Simulation summary

Compound  Space group  Case  Theory  Remark  Result
acidic Si–O hydrolysis (cluster: Si(OSiH$_3$)$_2$F-OSiH$_3$, model for: SiO$_2$, etchant: aq. H$_3$O⁺)  -  3 further explicit waters, etchant at 1 mol/L, associative path  ωB97M-V/SMD//B3LYP-D4  this method missed its lab check; probably too high, as the hydronium must stay beside the bond  electronic energy of the first intermediate (adduct) relative to the separated reactants -6.2 kJ/mol; E$_{el}$(TS2, 2 H transfers) − E$_{el}$(separated reactants) 23.3 kJ/mol; electronic energy ΔE of intermediate 2 (adduct) referenced to the free reactants 0.7 kJ/mol; electronic energy of the third intermediate (an adduct) with respect to the isolated reactants 1.3 kJ/mol
reaction Ni(iPr-amd)2* → Ni(CH3CH(CH3)NC(CH2)NCH(CH3)CH3)(iPr-amd)* + H* on Ni/Si-terminated NiSi(111) precovered with 3.9 CH3 per nm²  -  1.54 nm² cell, iPr-amd: N,N'-diisopropylacetamidinate  rev-vdW-DF2  this method missed its lab check on clean surfaces' barriers; the surface itself rearranges; the layer rearranges into a higher form than its reference, and a lower one may exist  energy of the activated complex relative to the reactant in the gas phase 0.40 eV
orthorhombic strontium bismuth tantalum oxide  Cmc2$_1$, no. 36  Ba$_\text{Ta}$ center  r2SCAN  -  barium Bader net charge at a total defect charge of +1 1.59 e; barium Bader net charge at a total defect charge of -1 1.55 e; barium Bader net charge at a total defect charge of -3 1.54 e
substitutional F on the O site in amorphous Ga-Zn-O (Ga:Zn = 1:2)  -  mean over 3 sites with 2 Ga + 1 Zn around the replaced O  HSE06  a learned potential made the glass; not checked against measurements  reaction energy for filling the oxygen vacancy with ½F$_2$ (charge state 0 → +1, Fermi level at the CBM, negative if favorable) -4.05 eV; reaction energy for filling the oxygen vacancy with ½F$_2$ (charge state +2 → +1, Fermi level at the CBM, negative if favorable) -5.17 eV
a-InGaZnO (In:Ga:Zn = 1:4:1)  -  Ga atom (bonded to 5 O at 1.88 to 2.11 Å), defect-free, quenched sample 7  HSE06 on r²SCAN geometries  such values missed their lab check; a learned potential made the glass  ⁷¹Ga QCC (C_Q) -7.8 MHz
the aqueous cleavage of the Si-N bond of Si(NH2)3-NH2 (a cluster model of silicon nitride) by water  -  1 further explicit water, in pure water, associative path  ωB97M-V/SMD//B3LYP-D4  this method missed its lab check  electronic energy of the entrance-channel complex relative to the separated-reactant asymptote -33.6 kJ/mol; electronic energy ΔE of transition state 1 (2 hydrogen transfers and Si–O bond formation) referenced to the free reactants 44.3 kJ/mol; relative electronic energy of the adduct intermediate (separated reactants set to zero) -57.7 kJ/mol; electronic energy ΔE of the second TS (rupture of the Si–N bond) measured from the separated reactants -44.2 kJ/mol; electronic energy ΔE of the product complex referenced to the free reactants -79.5 kJ/mol
reaction AlH3(N(CH3)3)* → AlH2(N(CH3)3)* + H* on Al-terminated Al3Ta(110) precovered with 5.7 I per nm²  -  1.4 nm² cell  RPBE//rev-vdW-DF2  the layer rearranges into a higher form than its reference, and a lower one may exist; it binds differently on the clean surface; the clean surface's value is doubtful  transition-state destabilisation relative to the clean surface, both energies referenced to the gas (positive = less stable) 0.72 eV
baddeleyite-type hafnium(IV) oxide  -  H$_\text{i}$–Ca$_\text{Hf}$ center, net spin 1 μB at charge 0 and 0 μB at charge -1  r2SCAN  one charge is never the lowest (negative U); such energies were too low in their lab check  vertical emission energy for recombination of a conduction band electron with the defect in charge state 0 3.48 eV
Be-substituted polar orthorhombic Hf$_{0.5}$Zr$_{0.5}$O$_2$ with Be on 3.12% of cation sites and 1.56% of the O sites vacant to compensate it  -  (001) film at -2% biaxial strain, one quasi-random Zr16Hf15BeO63 cell, uniform polarization reversal through the tetragonal structure  LDA  not checked against measurements  switching barrier E$_b$ 31.9 meV per formula unit; energy difference between the reversed and initial states at fixed dopant positions 14.2 meV per formula unit; c-axis spontaneous polarization, half the polarization change on switching 51.8 μC/cm2
cyclo[C(CH$_3$)CH(O)CHCHCH]* → cyclo[C(CH$_3$)CH(O)CHCCH]* + H* on Ir(100)  -  -  RPBE//rev-vdW-DF2  -  transition-state energy relative to the adsorbed reactant 0.92 eV
Si in place of Hf paired with a vacancy of O at the 180° domain wall on (100) in polar orthorhombic (Pca21) HfO2  -  with the tetragonal pattern reversed and the polar layers in register, charge 0, defect at (0, 0, 0) and (0.25, -0.25, 0.25) of the non-polar parent's cell, 3-fold O site, one defect per 51 Å² of wall, wall moving with oxygen crossing the cation plane  PBEsol on r²SCAN+rVV10 geometries  not checked against measurements  DW migration barrier, defect-free, same wall area 0.103 eV
O-deficient orthorhombic Pca2_1 ZrO$_2$ with uncompensated vacancies on 1.56% of the O sites  -  clamped to the polar phase's (001) plane at +2% biaxial strain, in its own lowest orientation, Zr32O63 cell  r²SCAN+rVV10  -  Bader charge of Zr (average) 2.65 e; Bader charge of O (average) -1.35 e
atomic O adsorbed on Mo(110) precovered with 3.6 PF3 per nm²  -  1.12 nm² cell  rev-vdW-DF2  this method missed its lab check on clean surfaces  formation energy (reference species: H$_2$O(g), H$_2$(g)) -1.83 eV; weakening of adsorption relative to the clean surface (positive if weaker) -0.01 eV
Mo(110)/m-HfO$_2$(010)/Mo(110) stack with 5.6 extra O atoms per nm²  -  O atom (bonded to 2 Hf at 2.00 to 2.07 Å and 1 Mo at 2.20 Å; 2.8 Å from the defect's centre; 2.0 Å into the monoclinic HfO2(010) from the electrode's outer plane) at Si on Mo's site (0.4 Å into the electrode from the electrode's outer plane) in a stack  LAK ΔSCF on r²SCAN geometries  atoms' shifts narrowly missed their lab check; one small model of the interface; includes a wider rearrangement of the stack  O 1s CLS vs. the same atom with the defect absent -0.33 eV
breaking of the Zr-O bond in a cluster model of ZrO$_2$, Zr(OH)F$_2$-OZr(OH)$_3$, on reaction with HF in the aqueous phase  -  3 further explicit waters, etchant at 1 mol/L, a path on which the metal first binds the new group  PBE0-D3(BJ)/SMD//B3LYP-D4  this method missed its lab check; includes the metal's uptake of water; the metal may hold too few waters; forms with a further bridge, which can be much lower, were left out  G$_{rel}$ of the reactant complex (RC) at 25 °C, with the infinitely separated reactants set to zero -65.6 kJ/mol; Gibbs free energy of the first transition state (Zr-F bond formation and H transfer) relative to the separated reactants at 25 °C -45.1 kJ/mol; ΔG of the first intermediate (bond unbroken, new non-aqua ligand on the metal) vs. separated reactants at 25 °C -110.4 kJ/mol; free energy of the hydrogen-transfer transition state TS2 with respect to the isolated reactants at 25 °C -65.1 kJ/mol; Gibbs free energy of the second intermediate (bond intact, new non-water ligand on the metal) relative to the separated reactants at 25 °C -111.2 kJ/mol; ΔG(separated reactants → Zr-O cleavage TS3) at 25 °C -63.2 kJ/mol
reaction ZrBr$_4$* + AlI$_3$* → AlBrI$_3$* + ZrBr$_3$* on Al-terminated D023-ZrAl$_3$(110)  -  -  optB88-vdW//rev-vdW-DF2  the same calculation in rev-vdW-DF2 missed its lab check; further bonds break past the saddle  reaction barrier referenced to the separately adsorbed reactants 1.41 eV
gas-phase dissociative electron attachment e⁻ + SiMe2(OtBu) → SiMe2 + OtBu⁻  -  -  CCSD(T)//ωB97X-D3(BJ)  not checked against measurements  thermochemical reaction threshold ΔE(0 K) 1.96 eV
reactant complex of the gas-phase oxidative addition Ir(acac)(CO) + GeH4 → IrH(GeH3)(acac)(CO)  -  singlet; acac: acetylacetonate  PBE0-D3(BJ)//ωB97X-D3(BJ)  not checked against measurements  enthalpy relative to the separated reactants at 298 K -10.1 kJ/mol
α-cristobalite SiO$_2$(101) surface with 4.9 single silanol groups per nm²  -  band of the bend of OH bonded to Si (mixed with the Si-O stretch of OH bonded to Si; motion of the slab's own bonds; the lower in wavenumber of 2 such; 4 modes per cell) at the reacting site before the step O-MoOCl3* + NH3 → O-MoOCl2(NH2)* + HCl (earlier: MoOCl4 binds at O-H and loses Cl as HCl), 1.6 nm² cell  r²SCAN+rVV10  such values missed their lab check in r2SCAN+rVV10  lowest harmonic normal-mode frequency within the band 865 cm^-1; harmonic vibrational frequency of the band's highest mode 906 cm^-1; harmonic frequency (E ⊥ surface) 902 cm^-1; ω$_{harm}$ (E ∥ surface) 881 cm^-1
amorphous In-Zn oxide (In:Zn = 1:2)  -  O atom (bonded to 1 In and 3 Zn; 2.54 Å from the defect) at an O vacancy holding one H (charge -1; as H on metal; the missing O was bonded to 4 Zn; nearest metals Zn at 1.6 Å, Zn at 1.6 Å, Zn at 1.8 Å, Zn at 2.1 Å and Zn at 3.3 Å)  r2SCAN  such values missed their lab check; a learned potential made the glass; it may ionize in a larger cell; metals trap two of the electrons, and in HSE06 such forms are almost never as stable as charge +1  C_Q(¹⁷O) 2.09 MHz; electric field gradient asymmetry parameter 0.38
β-trisilicon tetranitride  -  Ti$_\text{Si}$–Si$_\text{N}$ center, charge +2, Cs symmetry, local vibrational mode: the 2nd highest of 2, mostly of atoms other than the defect's Si, in a phonon gap  r2SCAN  its lab check passed, but had no case like this; the ground state's spin is unsure; may lie within the host's longitudinal optical band  harmonic wavenumber ν̃ 770 cm^-1; harmonic LVM frequency for ¹⁵N instead of ¹⁴N at one nitrogen located 1.94 Å from the defect silicon 755 cm^-1
zircon-type ZrSiO$_4$  -  N$_\text{O}$ center, net spin 1 μB at charge 0 and 0 μB at charge -1  HSE06  from an extrapolated curve; such barriers missed their lab check, and real ones can be far lower  classical hole capture barrier at charge -1 from the configuration coordinate diagram 0.34 eV
clean (11-20) face of InN  -  reaction Ga(CH3)3(g) → Ga(CH3)2* + CH3* (dissociative adsorption; Ga(CH3)2 goes to the N atom and CH3 to the In atom) at two bonded surface atoms (bare In and bare N), 1.40 nm² cell  r²SCAN+rVV10  -  ΔZPE‡ (transition state minus adsorbed state) -0.03 eV; ΔZPE of the transition state relative to the separated reactants 0.02 eV; change in the pre-reaction adsorption energy on including ZPE 0.05 eV; zero-point vibrational energy (ZPVE) correction to the reaction energy of the product relative to the separated reactants 0.05 eV
diamond cubic Si  Fd-3m  Zn on Si's site next to interstitial Co, charge -1, spin 1, about C3v symmetry, nucleus: Si with 4 Si at 2.35 to 2.36 Å, 4.53 Å from the atom with the most spin, mean of 3 alike  r²SCAN on HSE06 geometries  -  spin density integrated over the atom's Voronoi cell 0.005 electrons
w-aluminium nitride  -  N$_\text{i}$–Zr$_\text{Al}$ center, in its lowest form at each charge  DD-r²SCAN  not checked against measurements  minimum eigenvalue of the elastic dipole tensor P(q = -2), electron chemical potential at the VBM (positive for a defect that expands the host) 4.6 eV; second-largest principal value of the elastic dipole tensor P$_{ij}$ at q = -2 with the Fermi level at the valence band edge (positive sign for expansion) 32.3 eV; maximum principal elastic dipole, charge -2, E$_F$ − E$_{VBM}$ = 0 (positive for expansion) 40.8 eV
Si–H bond of the SiGe model cluster Si(GeH$_3$)$_3$–H oxidized by aqueous H$_2$O$_2$ in the presence of NH$_3$  -  3 further explicit waters, etchant at 1 mol/L, its parts already together, multistep oxidation  r²SCAN-D4/SMD//B3LYP-D4  this method missed its lab check  G$_{rel}$ of the reactant complex (RC) at 25 °C, with the infinitely separated reactants set to zero 27.6 kJ/mol; Gibbs free energy of the first transition state (Si-O bond formation) relative to the separated reactants at 25 °C 61.2 kJ/mol; ΔG$_{IM}$ relative to the sum of the isolated reactants (adduct intermediate, T = 25 °C) 45.8 kJ/mol; Gibbs energy at 25 °C of the second activated complex (formation of H–O, scission of Si–H and O–O, transfer of hydrogen) taking the separated reactants as zero 68.1 kJ/mol; product-complex free energy at 25 °C, referenced to the free reactants -386.0 kJ/mol
tantalum(III) nitride  P-62m, no. 189  migration of the S interstitial, at rest S takes a site of N and pushes that atom out, at the highest saddle for diffusion in three dimensions, S next to 5 Ta and 4 N, host N displaced off the lattice sites  r2SCAN  rough, from a coarse k-mesh  defect relaxation volume 21.2 Å^3
hydroxylated (001) surface of anatase TiO$_2$ with 4.7 terminal OH groups per nm²  -  Si atom (bonded to 3 O and C, and to O of the surface) of intact adsorbed Si(nPr)(OMe)3, coverage 0.78 per nm²  r²SCAN+rVV10  the real surface's full reconstruction is left out  shortest Si–O bond length 1.66 Å; Si-O bond length (max) 1.81 Å; bond length d(Si-C) 1.87 Å; adsorbate–substrate bond distance d(Si–O) 1.71 Å; height z (z = 0 at the top heavy atom of the adsorbate-free surface) 0.7 Å
indium zinc oxide (amorphous, 2 In per 1 Zn)  -  O atom (bonded to 3 In; 3.75 Å from the defect) at two interstitial H from a split H2 (charge 0; as one H on metal and a hydroxyl; the metals nearest to either H are Zn at 1.6 Å, Zn at 1.7 Å, In at 2.6 Å, Zn at 2.6 Å and In at 2.6 Å)  r2SCAN  such values missed their lab check; a learned potential made the glass  C_Q(¹⁷O) 2.44 MHz; electric field gradient asymmetry parameter 0.34
zincblende gallium monophosphide  -  H$_\text{i}$–N$_\text{P}$ center, charge -1, atom: Ga with 1 H at 1.78 Å, 1 N at 2.08 Å and 3 P at 2.41 to 2.55 Å, 1.8 Å from the defect  r2SCAN  -  QTAIM atomic charge of Ga in the ground state 1.04 e; Δq$_{Bader}$(Ga) relative to the pristine bulk 0.24 e
rutile germanium(IV) oxide  P4$_2$/mnm, no. 136  Si$_\text{Ge}$–N$_\text{O}$ center, charge 0, spin 1/2, about C2v symmetry, nucleus: Ge with 5 O at 1.88 to 1.92 Å and 1 N at 1.93 Å, 1.93 Å from the atom with the most spin, mean of 2 alike  PBEsol on HSE06 geometries  the isotropic part lacks core polarization  isotropic hyperfine coupling A$_{iso}$ of the ⁷³Ge nucleus 19.1 MHz; ⁷³Ge axial hyperfine parameter b (defined by A∥ = a + 2b) 0.40 MHz
amorphous InGaZnO$_4$ generated with a cooling rate of 3 K/ps  -  O atom (bonded to 1 In, 1 Ga and 2 Zn at 1.87 to 2.18 Å), defect-free, quenched sample 6  r2SCAN  such values missed their lab check; a learned potential made the glass  C_Q(¹⁷O) -2.23 MHz; electric field gradient asymmetry parameter 0.72